Q: What does r2SCAN meta-GGA give for Cd substituting for Ag (5-fold site) in La₂Ag₃InAl₄ in #115 (1 in 12)?
A: The substitution energy is 0.15 eV.

Task: estimate the HSE12 result for the (11-20) surface of Ce2N2Se in P-3m1 (7.8 Å film) (remark: doubtful: it includes the strain energy of another functional's geometry).
Answer: E_surf 1.01 J/m²

Q: What does r²SCAN+rVV10 give for a (0 1 0) slab of cadmium stannate (Cd₂SnO₄) in #12 (8.2 Å film)?
A: The E_vac − E_VBM is 6.05 eV.

Task: estimate the SevenNet-0 (machine-learned potential) result for a (0 0 1) slab of sodium bifluoride (NaHF₂) in #58 (8.6 Å film).
Answer: E_surf 0.30 J/m²

Task: estimate the HSE12+SOC result for the (010) surface of HfTa2MoC4 in C2/m (6.3 Å film) (remark: doubtful: it includes the strain energy of another functional's geometry).
Answer: E_surf 3.42 J/m²

Task: estimate the PET-MAD-S 1.6+D3(BJ) (machine-learned potential) result for SnGe3S4Se4 in P222 (remark: doubtful: it relaxed to a cell whose proportions differ from the given one's by over 8%).
Answer: max. Γ phonon freq. (computed cell) 441.1 cm-1 and mixing enthalpy with respect to Pccm SnSSe and Pccm GeSSe 8.253 meV atom⁻¹

Task: estimate the r2SCAN meta-GGA result for an isolated sheet of ordered MoS₀.₅Se₀.₅Te in #8 (1 layer) (remark: doubtful).
Answer: electron affinity (EA) 3.84 eV

Q: What does HSE06 hybrid DFT give for neutral interstitial N in La₃Sb in #221 (32-atom cell, Sb-rich) (remark: doubtful: it includes the strain energy of another functional's geometry)?
A: The E_form is -2.10 eV.